CaHgCdF6 (P42nm, tetragonal) by r2SCAN meta-GGA => mn* parallel to the (001) plane 0.59 mₑ, effective mass of electrons along the crystallographic c axis 0.57 mₑ
Ti5In2Sb (I4/mmm, tetragonal) by r2SCAN meta-GGA => hyperbolic bandwidth 0.00 eV, average imaginary part of the interband relative permittivity (800–2500 nm) 40